Pd2CoSb8 in P-1, no. 2 was studied in r²SCAN, where its N(E) within ~0.4 eV of EF equals 0.400 states/eV per atom.
A neutral carbon vacancy (V_C) in Y5C in R-3m, no. 166 (supercell of 24 atoms) was studied in GGA-PBEsol, where its N(E) within ~0.4 eV of EF equals 1.293 states/eV per atom.
Within WC, a bromine atom occupying an oxygen lattice site (Br_O) in rock salt CdO (substituted fraction x = 1/16) is found to have a N(E) within ~0.4 eV of EF of 0.039 states/eV per atom.
Within N12, a phosphorus atom occupying a selenium lattice site (P_Se) (next to 6 Sn) in Sn2Ag4Se5 in P-1, no. 2 (substituted fraction x = 1/15) is found to have a N(E) within ~0.4 eV of EF of 0.488 states/eV per atom.
In4N2PAs in P1 was studied in r²SCAN, where its N(E) within ~0.4 eV of EF equals 0.118 states/eV per atom.
A zinc atom occupying a silver lattice site (Zn_Ag) in AgFe2S3 in Cmce, no. 64 (substituted fraction x = 1/4) was studied in HSE06, where its N(E) within ~0.4 eV of EF equals 0.279 states/eV per atom.
Within r²SCAN, GaPd6Sr2 in C2/m, no. 12 is found to have a N(E) within ~0.4 eV of EF of 0.331 states/eV per atom, a polycrystalline shear modulus in the Voigt-Reuss-Hill approximation of 34.58 GPa, a VRH-averaged elastic modulus E of 92.84 GPa, a Hill-averaged Poisson ratio of 0.342, a longitudinal acoustic velocity (polycrystalline average) of 4.115 km/s and a vt (polycrystal) of 2.015 km/s.
A neutral copper vacancy (V_Cu) (10-fold site) in Cu2NiLa in R3m, no. 160 (supercell of 32 atoms) was studied in r²SCAN, where its N(E) within ~0.4 eV of EF equals 0.573 states/eV per atom.
Within HSE06, a neutral Ti-on-Co antisite (site 2 of 2) in TiCo4Al5 in P4/mmm (40-atom cell) is found to have a N(E) within ~0.4 eV of EF of 0.346 states/eV per atom.
CuAu2Ag7 in Pm, no. 6 was studied in r²SCAN, where its N(E) within ~0.4 eV of EF equals 0.246 states/eV per atom.
Within HSE06, D022 NbPd3 in I4/mmm is found to have a N(E) within ~0.4 eV of EF of 0.354 states/eV per atom.
AlZnNi4Hf2 in P-3m1, no. 164 was studied in LDA, where its N(E) within ~0.4 eV of EF equals 0.600 states/eV per atom.
Within GGA-PBEsol, Ni substituting for Al in YPt2Al3 in P6/mmm (1 in 18) is found to have a N(E) within ~0.4 eV of EF of 0.435 states/eV per atom.
ordered Hf0.5Ti0.5ZrCoSi2 in C222, no. 21 was studied in LDA, where its N(E) within ~0.4 eV of EF equals 0.918 states/eV per atom, its spin polarisation of the electronic states near the Fermi level equals 7.57 % and its maximum site-projected spin moment equals 0.584 μB.
Ta substituting for Zr in ZrCoSi in Pnma (1 in 8) was studied in HSE06, where its N(E) within ~0.4 eV of EF equals 0.432 states/eV per atom.
Within GGA-PBEsol, a neutral B interstitial in Ta4VN5 in P-6m2 (40-atom cell) is found to have a N(E) within ~0.4 eV of EF of 0.197 states/eV per atom.